Calculations on rhombohedral Bi2Se3 (R-3m) with HSE06+D3 yield a calculated electronic band gap of 0.75 eV. Measurements on it find a band gap of 0.3 eV (298 K).
With r²SCAN+U+rVV10, we obtain for Co2TiO4 (Cmmm) a calculated electronic band gap of 2.60 eV.
With HSE06, we obtain for ThGeO4 (I41/a) a calculated electronic band gap of 6.12 eV.
With HSE06, we obtain for LiLuTi₂O₆ (#146) a calculated electronic band gap of 5.34 eV.
With r²SCAN+rVV10, we obtain for ilmenite-type MnSnO3 (R-3) a calculated electronic band gap of 0.91 eV.
Calculations on LiSrBe₃F₉ (#146) with HSE06 yield a calculated electronic band gap of 9.53 eV.
Calculations on NaLuO₂ (#166) with G0W0 with spin-orbit coupling yield a calculated electronic band gap of 6.29 eV.
With r²SCAN, we obtain for orthorhombic zinc monoantimonide a calculated electronic band gap of 0.36 eV. In experiments on ZnSb (Pbca), the band gap is 0.5 eV (298 K).
Calculations on chromium(III) fluoride (CrF₃) (#74) with r²SCAN+U yield a calculated electronic band gap of 3.38 eV.
Calculations on lutetium oxyfluoride (LuOF) (#166) with r²SCAN+D4 yield a calculated electronic band gap of 5.75 eV.
With HSE06, we obtain for SrZn₂OS₂ (#31) a calculated electronic band gap of 3.51 eV.
With r²SCAN+rVV10, we obtain for KAg₂F₄ (#139) a calculated electronic band gap of 0.00 eV.
Calculations on orthorhombic barium fluoride (#62) with GW (G0W0@r²SCAN) yield a calculated electronic band gap of 10.93 eV. In experiments on BaF2 (Fm-3m), the band gap is 10.59 eV.
With r²SCAN, we obtain for calcium carbide (CaC₂) (#139) a calculated electronic band gap of 1.66 eV.
With GGA-PBE, we obtain for PbCuF₇ (#74) a calculated electronic band gap of 1.00 eV.
Calculations on ThCoAl (#189) with GGA-PBE yield a calculated electronic band gap of 0.00 eV.
Calculations on HfIr₂Sn₂Sb (#115) with r²SCAN yield a calculated electronic band gap of 0.00 eV.
Calculations on bismuth oxyfluoride (BiOF) (#216) with HSE06 yield a calculated electronic band gap of 3.64 eV. Experimentally, BiOF (P4/nmm) has a band gap of 3.4 eV.
Calculations on LiMgBO3 (C2/c) with PBE0 yield a calculated electronic band gap of 7.47 eV.
Calculations on Hg₃Te₂I₂ (#199) with DD-RSH-CAM with spin-orbit coupling yield a calculated electronic band gap of 2.65 eV. Measurements on Hg3Te2I2 (C2/c) find a band gap of 1.93 eV.
With evGW0, we obtain for boron oxyfluoride (BOF) (#29) a calculated electronic band gap of 13.53 eV.
Calculations on RbBi₂F₇ (#59) with r²SCAN+rVV10 yield a calculated electronic band gap of 4.97 eV.
Calculations on ScBe₅C₃F (#160) with GGA-PBEsol yield a calculated electronic band gap of 0.32 eV.
With r²SCAN+U+rVV10, we obtain for FeNbI₆ (#5) a calculated electronic band gap of 0.43 eV.
Calculations on NaCrTc₂O₆ (#8) with HSE06 yield a calculated electronic band gap of 2.90 eV.
Calculations on Mg₂AsN₃ (#36) with HSE06 yield a calculated electronic band gap of 4.16 eV.
Calculations on zincblende magnesium selenide with DD-r²SCANH with spin-orbit coupling yield a calculated electronic band gap of 4.52 eV. Measurements on MgSe (F-43m) find a band gap of 4.05 eV (zinc blende, 300 K).
With DD-r²SCANH with spin-orbit coupling, we obtain for LuGaWO6 (P312) a calculated electronic band gap of 5.00 eV.
Calculations on NaLiV2O6 (C2) with HSE06 yield a calculated electronic band gap of 4.73 eV.
With r²SCANh, we obtain for Mg₃Sn₂P₄Te (#1) a calculated electronic band gap of 2.20 eV.
With r²SCAN+U, we obtain for Rb₂VCl₄F (#123) a calculated electronic band gap of 1.68 eV.
With HSE06, we obtain for LiTaWO6 (P-421m) a calculated electronic band gap of 4.45 eV.